Formula & Space group & Method & Remark & Result \\
\hline
ZrTiFe2H2 & C2/m & r2SCAN & - & VRH Poisson's ratio 0.311; polycrystalline longitudinal sound velocity 6.426 km/s; isotropic aggregate V_S 3.363 km/s; θ_D from the mean sound velocity 515.6 K \\
Ca9TeSe2C9 & P-62m & PBEsol & - & VRH Poisson's ratio 0.301; polycrystalline longitudinal sound velocity 5.603 km/s; isotropic aggregate V_S 2.991 km/s; θ_D from the mean sound velocity 372.7 K \\
Ba2TaNbO6 & Fm-3m & PBEsol & - & VRH Poisson's ratio 0.273; polycrystalline longitudinal sound velocity 6.391 km/s; isotropic aggregate V_S 3.569 km/s; θ_D from the mean sound velocity 494.5 K \\
MgCu4Bi & F-43m & HSE06 & - & VRH Poisson's ratio 0.338 \\
Cd4ZnHgS6 & Cm & PBEsol & - & VRH Poisson's ratio 0.363; polycrystalline longitudinal sound velocity 4.123 km/s; isotropic aggregate V_S 1.913 km/s; θ_D from the mean sound velocity 222.8 K \\
RuCo2Cu2Al5 & Amm2 & PBEsol & - & VRH Poisson's ratio 0.296; polycrystalline longitudinal sound velocity 6.553 km/s; isotropic aggregate V_S 3.528 km/s; θ_D from the mean sound velocity 508.1 K \\
MnPd5 & C2/m & PBEsol & not the ground state & VRH Poisson's ratio 0.355; polycrystalline longitudinal sound velocity 4.865 km/s; isotropic aggregate V_S 2.308 km/s; θ_D from the mean sound velocity 317.5 K \\
FeCoPd2Ni5 & Cm & r2SCAN & - & VRH Poisson's ratio 0.324; polycrystalline longitudinal sound velocity 5.623 km/s; isotropic aggregate V_S 2.870 km/s; θ_D from the mean sound velocity 420.7 K \\